DFT results

With DFT-r2SCAN, we obtain for InO4P (#141) (at a temperature of 600 K) a frequency at which the normalised accumulated lattice thermal conductivity reaches 50% of 92 cm-1 and a frequency at which the normalised accumulated lattice thermal conductivity reaches 90% of 306 cm-1. With r2SCAN+U, we obtain for Ga2MnO8W (#65) (at a temperature of 300 K) a frequency at which the normalised accumulated lattice thermal conductivity reaches 50% of 94 cm-1 and a frequency at which the normalised accumulated lattice thermal conductivity reaches 90% of 318 cm-1. Calculations on MgZnSi2P4 (I-4) (at 600 K) with DFT-r2SCAN yield a frequency at which the normalised accumulated lattice thermal conductivity reaches 50% of 55 cm-1 and a frequency at which the normalised accumulated lattice thermal conductivity reaches 90% of 157 cm-1. With r2SCAN+rVV10, we obtain for As2Ba2Mg2O (#194) (at a temperature of 300 K) a frequency at which the normalised accumulated lattice thermal conductivity reaches 50% of 54 cm-1 and a frequency at which the normalised accumulated lattice thermal conductivity reaches 90% of 123 cm-1.